According to SOGGA, monoclinic Ta2Nb2AsP3 (Cm) has a formation energy of -0.99 eV atom⁻¹. At the PET-OMAD-S+D3(BJ) (machine-learned potential) level, trigonal HfSnS4 (P-3m1) (+1% biaxial strain in the (0001) plane) shows an energy relative to the unstrained structure of 2.012 meV/atom and a mean in-plane stress σ∥ (positive = tensile) of 1.549 GPa. According to r²SCAN+SOC, hexagonal ZrCuIn (P6_3mc) has a V/N of 19.0 Å³/atom. At the r²SCAN level, Al2Se2Te (I41md) (-1.5% uniaxial strain along [100]) shows an energy relative to the unstrained structure of 1.228 meV/atom and an axial stress under uniaxial loading (tensile positive) of -0.902 GPa. At the HSE06 level, orthorhombic CuGaSSe (I2_12_12_1) shows a highest Γ-point phonon frequency of the simulation cell of 340.6 cm-1. According to r²SCAN, trigonal Pb3SeTe2 (P-3m1) has an isotropic shear modulus μ (Hill approximation) of 26.95 GPa, a Hill Young's modulus EH of 67.35 GPa, a single-crystal elastic constant C11 of 79.08 GPa, a single-crystal elastic constant C12 of 21.98 GPa and a single-crystal elastic constant C13 of 33.86 GPa. According to GW (G0W0 from r²SCAN), tetragonal BaYSe2F (P4/mmm) has a calculated bandgap energy of 3.03 eV. According to r²SCAN+D3(BJ), tetragonal AgH4MoNS4 (I-4) (remark: without LO-TO splitting) has an ω_max(Γ) of 3374 cm-1. According to vdW-DF-cx, ZnTl2 (I4/mcm) (on the lattice of ZnIn2) has a mean density of states in a window of roughly ±0.2 eV centred on EF of 0.371 states/eV per atom. At the r²SCAN level, orthorhombic Sc2HfSe4 (Cmmm) (remark: without LO-TO splitting) shows an ω_max(Γ) of 261 cm-1. At the GGA-PBEsol level, tetragonal B2PAs (P-4m2) (remark: without LO-TO splitting) shows an ω_max(Γ) of 756 cm-1. Experiment gives unstrained CdS (wurtzite, P63mc) a band gap of 2.42 eV (at Γ). At the GW (G0W0 from HSE06) level, rock-salt CdS (Fm-3m) (-1% biaxial strain in the (001) plane) shows a calculated bandgap energy of 1.32 eV. At the HSE06 level, tetragonal Al4NP2Bi (P-4m2) shows a calculated bandgap energy of 0.00 eV. According to r²SCAN, Ga4AlN2As3 (R3m) (-0.5% biaxial strain in the (0001) plane) has a unit cell dimension a of 3.675 Å, a c-axis lattice parameter of 45.59 Å, a mass density of 5.219 g/cm^3, an avg. NN distance rNN of 2.141 Å, a distance from aluminum to the closest atom in its first coordination shell of 1.872 Å and a maximum distance from Al to its first-shell neighbors of 1.872 Å. At the SevenNet-0 (machine-learned potential) level, rhombohedral CdSiF6 (R-3) (-1% biaxial strain in the (10-10) plane) shows a minimum optical phonon frequency ω_min at the Γ point (imaginary modes negative) of 97.86 cm-1. According to LDA, InBiO4 (Cmmm) (-1.5% biaxial strain in the (001) plane) has an energy relative to the unstrained structure of 4.664 meV/atom and a mean in-plane stress σ∥ (positive = tensile) of -3.552 GPa.